Rb3YNp2Te6 (C2/m) by r2SCAN+rVV10 shifted to the HSE06 gap → calculated onset above band gap 0.21 eV, onset of direct absorption at 10 per μm 2.22 eV, efficiency of an ideal solar cell 0.5 μm thick by direct absorption 20.3 %
SbAsTe3 (C2/m) by r2SCAN+rVV10 shifted to the HSE06 gap → calculated onset above band gap 0.16 eV, onset of direct absorption at 10 per μm 1.00 eV, direct absorption at 589 nm 84 per μm, efficiency of an ideal solar cell 0.5 μm thick by direct absorption 13.1 %
YAgSe2 (R-3m) by r2SCAN+rVV10 shifted to the HSE06 gap → calculated onset above band gap 0.92 eV, onset of direct absorption at 10 per μm 3.55 eV, direct absorption at 589 nm 0.00 per μm, efficiency of an ideal solar cell 0.5 μm thick by direct absorption 2.4 %
K3La3USe8 (R-3m) by r2SCAN+rVV10 shifted to the HSE06 gap → calculated onset above band gap 0.05 eV, onset of direct absorption at 10 per μm 4.01 eV, direct absorption at 589 nm 0.00 per μm, efficiency of an ideal solar cell 0.5 μm thick by direct absorption 3.4 %
Tl2NdBiS4 (P2/m) by r2SCAN+rVV10 shifted to the HSE06 gap (remark: 4f levels left out) → calculated onset above band gap 0.60 eV, onset of direct absorption at 10 per μm 2.67 eV, direct absorption at 589 nm 2.5 per μm, efficiency of an ideal solar cell 0.5 μm thick by direct absorption 16.4 %
RbPuTe2 (R-3m) by r2SCAN+rVV10 shifted to the HSE06 gap → calculated onset above band gap 0.76 eV, onset of direct absorption at 10 per μm 2.36 eV, direct absorption at 589 nm 0.45 per μm, efficiency of an ideal solar cell 0.5 μm thick by direct absorption 11.9 %
AcRuTlH6 (P3m1) by r2SCAN shifted to the HSE06 gap → calculated onset above band gap 0.03 eV, onset of direct absorption at 10 per μm 2.67 eV, direct absorption at 589 nm 0.00 per μm, efficiency of an ideal solar cell 0.5 μm thick by direct absorption 10.7 %
Li3Pm2YTe6 (C2/m) by r2SCAN+rVV10 shifted to the HSE06 gap (remark: 4f levels left out) → calculated onset above band gap 1.26 eV, onset of direct absorption at 10 per μm 2.74 eV, direct absorption at 589 nm 0.00 per μm, efficiency of an ideal solar cell 0.5 μm thick by direct absorption 5.0 %
HgCrSbCl6 (P312) by r2SCAN+U+rVV10 shifted to the HSE06 gap → calculated onset above band gap 0.08 eV, onset of direct absorption at 10 per μm 2.24 eV, direct absorption at 589 nm 0.00 per μm, efficiency of an ideal solar cell 0.5 μm thick by direct absorption 11.6 %
Ba2TmMoO6 (I4/mmm) by r2SCAN+U shifted to the HSE06 gap (remark: 4f levels left out) → calculated onset above band gap 1.90 eV, onset of direct absorption at 10 per μm 3.15 eV, direct absorption at 589 nm 0.098 per μm, efficiency of an ideal solar cell 0.5 μm thick by direct absorption 3.4 %
CsAuTe (Pmma) by r2SCAN+rVV10 shifted to the HSE06 gap → calculated onset above band gap 0.51 eV, onset of direct absorption at 10 per μm 2.67 eV, direct absorption at 589 nm 0.076 per μm, efficiency of an ideal solar cell 0.5 μm thick by direct absorption 13.1 %
Cs7Co4Se8 (C2/c) by r2SCAN+rVV10 shifted to the HSE06 gap → calculated onset above band gap 0.25 eV, onset of direct absorption at 10 per μm 1.93 eV, direct absorption at 589 nm 8.9 per μm, efficiency of an ideal solar cell 0.5 μm thick by direct absorption 21.0 %
PtTeICl (P21/m) by r2SCAN+rVV10 shifted to the HSE06 gap → calculated onset above band gap 0.54 eV, onset of direct absorption at 10 per μm 1.41 eV, direct absorption at 589 nm 40 per μm, efficiency of an ideal solar cell 0.5 μm thick by direct absorption 13.2 %
Y2CClF (P3m1) by r2SCAN+rVV10 shifted to the HSE06 gap → calculated onset above band gap 0.13 eV, onset of direct absorption at 10 per μm 2.24 eV, direct absorption at 589 nm 0.00 per μm, efficiency of an ideal solar cell 0.5 μm thick by direct absorption 18.1 %
HoAgS2 (P41212) by r2SCAN shifted to the HSE06 gap (remark: 4f levels left out) → calculated onset above band gap 0.32 eV, onset of direct absorption at 10 per μm 3.49 eV, direct absorption at 589 nm 0.00 per μm, efficiency of an ideal solar cell 0.5 μm thick by direct absorption 5.4 %
SrAgPoF (P4/nmm) by r2SCAN shifted to the HSE06 gap → calculated onset above band gap 0.04 eV, onset of direct absorption at 10 per μm 2.55 eV, direct absorption at 589 nm 6.5 per μm, efficiency of an ideal solar cell 0.5 μm thick by direct absorption 31.1 %
BaAu2SiSe4 (I222) by r2SCAN+rVV10 shifted to the HSE06 gap → calculated onset above band gap 1.15 eV, onset of direct absorption at 10 per μm 3.06 eV, direct absorption at 589 nm 0.42 per μm, efficiency of an ideal solar cell 0.5 μm thick by direct absorption 11.5 %
CuAl3As2Se2 (P-4m2) by r2SCAN shifted to the HSE06 gap → calculated onset above band gap 0.21 eV, onset of direct absorption at 10 per μm 3.45 eV, direct absorption at 589 nm 0.46 per μm, efficiency of an ideal solar cell 0.5 μm thick by direct absorption 16.4 %
NaNb2WO8 (P-1) by r2SCAN+U shifted to the HSE06 gap → calculated onset above band gap 0.38 eV, onset of direct absorption at 10 per μm 1.65 eV, direct absorption at 589 nm 11 per μm, efficiency of an ideal solar cell 0.5 μm thick by direct absorption 20.3 %
NpAm6O12 (R-3) by r2SCAN shifted to the HSE06 gap → calculated onset above band gap 0.05 eV, onset of direct absorption at 10 per μm 1.42 eV, direct absorption at 589 nm 35 per μm, efficiency of an ideal solar cell 0.5 μm thick by direct absorption 31.9 %
Mn3(P2O7)2 (P-1) by r2SCAN+U shifted to the HSE06 gap → calculated onset above band gap 0.19 eV, onset of direct absorption at 10 per μm 0.67 eV, direct absorption at 589 nm 3.5 per μm, efficiency of an ideal solar cell 0.5 μm thick by direct absorption 11.2 %
PtGeSe3 (C2/m) by r2SCAN+rVV10 shifted to the HSE06 gap → calculated onset above band gap 0.65 eV, onset of direct absorption at 10 per μm 2.55 eV, direct absorption at 589 nm 1.9 per μm, efficiency of an ideal solar cell 0.5 μm thick by direct absorption 18.5 %
Ba2HfSe4 (I4/mmm) by r2SCAN+rVV10 shifted to the HSE06 gap → calculated onset above band gap 0.30 eV, onset of direct absorption at 10 per μm 2.47 eV, direct absorption at 589 nm 1.0 per μm, efficiency of an ideal solar cell 0.5 μm thick by direct absorption 21.7 %
V2Se3 (P1) by r2SCAN shifted to the HSE06 gap → calculated onset above band gap 0.07 eV, onset of direct absorption at 10 per μm 1.26 eV, direct absorption at 589 nm 34 per μm, efficiency of an ideal solar cell 0.5 μm thick by direct absorption 29.9 %
Na2EuMgSb2 (Pmc21) by r2SCAN+rVV10 shifted to the HSE06 gap → calculated onset above band gap 0.03 eV, onset of direct absorption at 10 per μm 1.81 eV, direct absorption at 589 nm 8.0 per μm, efficiency of an ideal solar cell 0.5 μm thick by direct absorption 30.3 %
Ba2Cu2NpSe5 (C2/m) by r2SCAN+rVV10 shifted to the HSE06 gap → calculated onset above band gap 0.17 eV, onset of direct absorption at 10 per μm 1.86 eV, direct absorption at 589 nm 12 per μm, efficiency of an ideal solar cell 0.5 μm thick by direct absorption 28.4 %
CaTbCuSe2S (Cmcm) by r2SCAN shifted to the HSE06 gap (remark: 4f levels left out) → calculated onset above band gap 0.72 eV, onset of direct absorption at 10 per μm 3.48 eV, direct absorption at 589 nm 0.00 per μm, efficiency of an ideal solar cell 0.5 μm thick by direct absorption 9.6 %
Bi2Cu2O2TeSe (P4mm) by r2SCAN shifted to the HSE06 gap → calculated onset above band gap 0.40 eV, onset of direct absorption at 10 per μm 1.84 eV, direct absorption at 589 nm 28 per μm, efficiency of an ideal solar cell 0.5 μm thick by direct absorption 12.1 %
MgNb3O8 (Cm) by r2SCAN shifted to the HSE06 gap → calculated onset above band gap 0.10 eV, onset of direct absorption at 10 per μm 0.81 eV, efficiency of an ideal solar cell 0.5 μm thick by direct absorption 21.1 %
Na3YPu2Se6 (C2/m) by r2SCAN+rVV10 shifted to the HSE06 gap → calculated onset above band gap 0.69 eV, onset of direct absorption at 10 per μm 3.46 eV, direct absorption at 589 nm 0.00 per μm, efficiency of an ideal solar cell 0.5 μm thick by direct absorption 9.3 %
KPaSb2 (R-3m) by r2SCAN+rVV10 shifted to the HSE06 gap → calculated onset above band gap 0.22 eV, onset of direct absorption at 10 per μm 1.73 eV, direct absorption at 589 nm 24 per μm, efficiency of an ideal solar cell 0.5 μm thick by direct absorption 25.1 %
Ba2CaAl2Sb4 (C2/m) by r2SCAN shifted to the HSE06 gap + SOC → calculated onset above band gap 0.18 eV, onset of direct absorption at 10 per μm 1.67 eV, direct absorption at 589 nm 18 per μm, efficiency of an ideal solar cell 0.5 μm thick by direct absorption 5.1 %